Calculated properties

At the PBEsol ΔSCF on r2SCAN+rVV10 geometries level, a surface O atom (bonded to 3 Zr, and to Hf of the adsorbate; 0.7 Å below the adsorbate-free surface's top heavy atom) beside intact adsorbed HfCp2Cl2 on OH-terminated m-ZrO2(-111) (4.5 bridging OH nm⁻²) (coverage 0.75 per nm²) (remark: its lab check passed, but had no case like this; partly dissociated, with a bond stretched by over 18%; at best metastable, as a reacted form is lower; a bond of the surface opens) shows a core-level O 1s binding energy (from the vacuum level of the adsorbate-free surface, calibrated to one measured line) of 534.74 eV and a core-level O 1s binding-energy shift (relative to the substrate's own line) of -0.09 eV.

At the HSE level, Fe on Ga's site next to P on N's site in wurtzite GaN [P63mc] (charge 0, spin 5/2, about C3v symmetry, nucleus: P with 3 Ga at 2.22 Å and 1 Fe at 2.25 Å, part of the defect, 2.25 Å from the atom with the most spin) (remark: the isotropic part lacks core polarization) shows an isotropic ³¹P hyperfine coupling a of 64.8 MHz and an axial ³¹P hyperfine coupling b (A∥ = a + 2b) of 11.5 MHz.